Q: What does r2SCAN with semicore states give for an O atom (bonded to 4 In at 2.14 to 2.36 Å) in amorphous oxide with a metal composition of In:Ga:Zn = 2:3:1 (defect-free, quenched sample 4) (remark: such values missed their lab check; a learned potential made the glass; the sign means little, as η is near 1)?
A: The ¹⁷O quadrupole coupling constant (C_Q) is 2.49 MHz.

Task: estimate the HSE06 on r2SCAN geometries result for an O atom (bonded to 3 In; 3.58 Å from the defect) at an O vacancy (charge +2; the missing O was bonded to 4 In; nearest metals In at 2.2 Å, In at 2.4 Å, In at 2.5 Å, In at 2.7 Å and In at 3.6 Å) in amorphous oxide with a metal composition of In:Ga:Zn = 4:1:1 (remark: such values missed their lab check; a learned potential made the glass).
Answer: ¹⁷O quadrupole coupling constant (C_Q) 4.22 MHz

Task: estimate the r2SCAN with semicore states result for an O atom (bonded to 2 Ga and 2 Zn at 1.81 to 2.31 Å) in amorphous Ga-Zn oxide (Ga:Zn = 2:1) (defect-free, quenched sample 3) (remark: such values missed their lab check; a learned potential made the glass).
Answer: ¹⁷O quadrupole coupling constant (C_Q) 3.86 MHz

Task: estimate the LAK on r2SCAN geometries result for an O atom (bonded to 2 Ga and 1 Zn; to 1 Ga and 2 Zn without the defect; 3.23 Å from the defect) at an O vacancy with one H 2.2 Å away (charge -1; as H on metal; the missing O was bonded to 2 Ga and 1 Zn; the metals nearest to the vacant site are Ga at 1.6 Å, Zn at 1.7 Å, Ga at 2.7 Å, Zn at 3.1 Å and Zn at 3.2 Å) in amorphous oxide with a metal composition of In:Ga:Zn = 1:1:2 (remark: such values missed their lab check; a learned potential made the glass; metals trap two of the electrons, and in HSE06 such forms are almost never as stable as charge +1; includes a lasting rearrangement of the glass).
Answer: ¹⁷O quadrupole coupling constant (C_Q) 5.43 MHz